Computed values

Q: What does r²SCAN on r²SCAN+rVV10 geometries give for a surface W atom (bonded to 10 W, and to F of the adsorbate; 0.3 Å above the adsorbate-free surface's top heavy atom) beside reacted hexafluorobutadiene (split into 3 × F (on W) and C4F3 (on W)) on clean W(110) surface (θ = 0.88 nm⁻²) (remark: other products may be lower)?
A: The Bader effective charge of tungsten in the ground state is 0.56 e and the atoms-in-molecules (AIM) charge on W with the core vacancy present and its charge counted is 0.03 e.